Computed values

| Compound | System | Functional | Remark | Result |
|---|---|---|---|---|
| bare monoclinic HfO2(001) | Cl atom (bonded to Al, and to 2 Hf of the surface; Cl-Al 2.39 Å, Cl-surface Hf 2.53 to 2.80 Å) of intact adsorbed AlCl3, coverage 0.95 per nm² | HSE06 ΔSCF on r²SCAN+rVV10 geometries | its lab check passed, but had no case like this; the surface is metastable, as it has a lower form; at best metastable, as a reacted form is lower | Cl 2p3/2 core-level binding energy (CLBE, from the surface's pre-adsorption vacuum level, aligned to one measured peak) 204.78 eV |
| clean β-Si3N4(0001) surface | Cl atom (bonded to Si, and to Si of the surface; Cl-Si 2.22 Å, Cl-surface Si 2.25 Å; one of 2 alike) of intact adsorbed SiHCl3, θ = 0.67 nm⁻² | HSE06 ΔSCF on r²SCAN+rVV10 geometries | its lab check passed, but had no case like this; the surface is metastable, as it has a lower form; at best metastable, as a reacted form is lower | Cl 2p3/2 core-level binding energy (CLBE, from the surface's pre-adsorption vacuum level, aligned to one measured peak) 206.59 eV |
| bare Ir(111) slab | Cl atom (bonded to 3 Ir of the surface; one of 2 alike) of the adsorbed product of the step WCl4* → WCl3* + Cl* (earlier: WCl5 dissociates at its bond to Cl), θ = 0.98 nm⁻² | r²SCAN ΔSCF on r²SCAN+rVV10 geometries | its lab check passed, but had no case like this; the product may have lower forms | Cl 2p3/2 BE (vs. E_F, one-point calibration to experiment) 198.59 eV |
| clean β-Ga2O3(010) surface | Cl atom (in AlCl2; bonded to Al, and to Ga of the surface) of reacted AlCl3 (split into AlCl2 (on Ga and O) and Cl (on Ga)), θ = 0.73 nm⁻² | r²SCAN ΔSCF on r²SCAN+rVV10 geometries | its lab check passed, but had no case like this; the surface is metastable, as it has a lower form; other products may be lower | Cl 2p3/2 core-level binding energy (CLBE, from the surface's pre-adsorption vacuum level, aligned to one measured peak) 205.97 eV |